First-principles data

Within r²SCAN, SrAl2UO6 in Pmn21 is found to have a formation energy of -3.36 eV per atom. Within HSE, Tl2AgCuF6 in #225 is found to have a calculated least direct gap of 2.11 eV and a density of 7.16 g/cm³. Mg7Al2O10 in #10 was studied in r²SCANh, where its calculated least direct gap equals 6.60 eV, its density equals 3.65 g/cm³ and its energy above competing phases equals 38 meV/atom. Within r²SCAN, Ba5SrO2(CO4)2 in #13 is found to have a net magnetic moment of 0.00 μB per atom. Pb2HgF6 in #139 was studied in r²SCAN+rVV10, where its formation energy equals -2.27 eV per atom. Within r²SCAN, Ni3SnC in Pm-3m is found to have a density of 8.90 g/cm³, an energy above competing phases of 165 meV/atom, a cohesive energy of 4.91 eV/atom and a states at Fermi level of 0.22 per eV per atom. RbLiLu2O4 in #38 was studied in r²SCANh, where its volume equals 15.4 Å³ per atom. Within GGA-PBE, BaIn2Sn4 in #9 is found to have a density of 5.51 g/cm³, an energy above competing phases of 42 meV/atom and a cohesive energy of 2.97 eV/atom.